Relaxed structures from a DFT study of Mg on Si's site next to interstitial F in SiC (P63mc); 4H polytype, on the quasi-cubic site of Si

They can include metastable forms, forms that only their symmetry keeps from distorting, and reference structures, such as a clean host or a free molecule. Many lattices were held, and may come from another functional. Learned potentials proposed many of the starting structures, and made any amorphous part.

A supercell with the defect (80 C, 1 F, 1 Mg and 79 Si atoms, net moment 1 μB), relaxed in HSE06:
161
Lattice="-6.1558 10.6622 0 7.6948 -2.6655 -10.0772 -12.3116 -5.3311 0" pbc="T T T"
Si -4.613 -2.649 -10.076
Si -6.159 -0.006 -10.074
Si -7.674 2.667 -10.075
Si -4.624 2.651 -10.075
Si 1.545 2.672 -10.076
Si 0.033 5.315 -10.071
F 4.63 -3.119 -9.184
C -6.153 -5.337 -8.2
C -3.079 -5.333 -8.189
C -7.699 -2.669 -8.196
C -4.618 -2.661 -8.185
C -1.543 -2.664 -8.188
C 1.549 -2.667 -8.192
C -9.237 0.004 -8.188
C -6.157 0 -8.185
C -3.077 0.005 -8.189
C 0.004 0 -8.19
C 3.079 -0.004 -8.203
C -10.779 2.667 -8.18
C -7.69 2.668 -8.185
C -4.616 2.666 -8.186
C -1.538 2.676 -8.187
C 1.539 2.671 -8.188
C -6.156 5.333 -8.196
C -3.076 5.347 -8.184
C 0 5.349 -8.175
C -1.537 7.964 -7.806
Si -4.617 -6.22 -7.555
Si -6.16 -3.557 -7.574
Si -3.081 -3.557 -7.565
Si -0.001 -3.551 -7.571
Si -7.701 -0.893 -7.567
Si -4.615 -0.885 -7.559
Si -1.54 -0.885 -7.564
Si 1.544 -0.893 -7.565
Si -9.23 1.782 -7.557
Si -6.158 1.777 -7.558
Si -3.076 1.779 -7.56
Si 0.002 1.779 -7.564
Si 3.075 1.774 -7.565
Si -7.695 4.444 -7.56
Si -4.62 4.444 -7.564
Si 1.541 4.44 -7.552
Si -1.539 4.453 -7.553
Si 4.618 -0.839 -7.527
Si -3.15 7.078 -7.43
Si 0.074 7.081 -7.421
C -9.239 -3.564 -5.667
C -6.169 -3.565 -5.68
C -3.082 -3.557 -5.672
C -10.775 -0.894 -5.656
C -7.707 -0.898 -5.677
C -4.618 -0.886 -5.663
C -1.541 -0.885 -5.666
C 1.547 -0.898 -5.671
C -9.23 1.777 -5.657
C -6.159 1.776 -5.669
C -3.078 1.78 -5.663
C 0 1.778 -5.672
C -10.772 4.439 -5.654
C -7.695 4.443 -5.663
C -4.619 4.448 -5.674
C -1.54 4.46 -5.663
C -6.152 7.106 -5.677
C -7.694 -6.225 -5.639
C -12.279 1.763 -5.568
C -3.106 7.093 -5.575
Si -4.633 -2.674 -5.074
Si -1.531 -2.67 -5.073
Si -6.173 -0.007 -5.064
Si 0.013 -0.004 -5.064
Si -4.62 2.676 -5.061
Si -1.536 2.681 -5.06
Si -6.152 -5.334 -5.032
Si -7.702 -2.672 -5.048
Si -12.304 -0.015 -5.003
Si -9.236 -0.002 -5.038
Si -3.078 0.006 -5.032
Si 3.076 -0.004 -5.031
Si -13.849 2.657 -4.999
Si -10.75 2.671 -5
Si -7.691 2.667 -5.037
Si 1.539 2.659 -5.038
Si -9.232 5.333 -5.039
Si -6.155 5.333 -5.045
Si -3.086 5.318 -5.008
Si -4.633 8 -5.01
C -7.701 -2.671 -3.156
C -4.647 -2.686 -3.197
C -6.194 -0.013 -3.194
C 0.036 -0.011 -3.192
C -4.623 2.697 -3.192
C -1.531 2.7 -3.19
C -6.154 5.337 -3.156
C -7.67 7.983 -3.196
C -9.226 -5.335 -3.145
C -10.774 -2.67 -3.147
C -12.31 -0.001 -3.128
C -9.244 -0.001 -3.15
C -3.078 0.013 -3.111
C -13.85 2.664 -3.124
C -10.761 2.674 -3.123
C -7.693 2.667 -3.145
C -12.312 5.325 -3.146
C -9.23 5.335 -3.147
C -3.08 5.326 -3.132
C -4.622 8 -3.131
Si -3.082 -1.854 -2.639
Si -4.723 0.944 -2.573
Si -1.429 0.95 -2.568
Si -10.758 -4.445 -2.511
Si -7.691 -4.445 -2.518
Si -12.305 -1.77 -2.505
Si -9.237 -1.778 -2.52
Si -6.165 -1.777 -2.539
Si -13.851 0.884 -2.504
Si -10.773 0.892 -2.507
Si -7.71 0.887 -2.515
Si -3.077 3.548 -2.524
Si -15.389 3.556 -2.506
Si -12.309 3.553 -2.506
Si -9.225 3.561 -2.505
Si -6.156 3.566 -2.519
Si -10.777 6.21 -2.523
Si -7.687 6.22 -2.526
Si -4.618 6.22 -2.512
Si -6.156 8.893 -2.525
Mg -3.071 0.061 -0.819
C -4.85 1.016 -0.753
C -1.298 1.022 -0.752
C -9.235 8.532 -0.799
C -10.724 -4.449 -0.615
C -9.234 -1.774 -0.624
C -6.157 -1.772 -0.64
C -12.291 -1.735 -0.614
C -13.855 0.889 -0.614
C -10.78 0.904 -0.616
C -7.741 0.884 -0.618
C -12.315 3.547 -0.615
C -3.075 3.548 -0.632
C -15.385 3.557 -0.615
C -9.23 3.563 -0.614
C -6.169 3.59 -0.624
C -13.835 6.22 -0.623
C -10.788 6.192 -0.623
C -7.682 6.211 -0.625
C -4.614 6.226 -0.62
C -6.154 8.896 -0.628
Si -12.294 -5.305 -0.017
Si -13.822 -2.663 -0.03
Si -10.772 -2.667 -0.006
Si -7.697 -2.663 -0.01
Si -9.255 0.002 -0.002
Si -6.174 0.019 -0.025
Si -16.928 2.671 -0.002
Si -10.77 2.672 0
Si -7.693 2.665 -0.006
Si -4.635 2.666 -0.03
Si -9.231 5.334 0
Si -3.08 5.322 -0.008
Si -10.81 7.965 -0.004
